## θ-CuAl₂ (101)[010] symmetric tilt grain boundary with Ta replacing Al, areal solute density 1.08 atoms/nm²
r2SCAN results
remark: not checked against measurements; a lower structure of the clean boundary exists
energy of segregation from the same kind of site in bulk CuAl₂ to the most stable site (negative if bound): -0.14 eV